DFT results

* hexagonal CrSb(0001)/tetragonal Co<sub>2</sub>B(110): r2SCAN+rVV10 W<sub>sep</sub> 4.53 J m⁻², shortest nearest-neighbor distance across the interface 2.45 angstrom, CPD -1.35 eV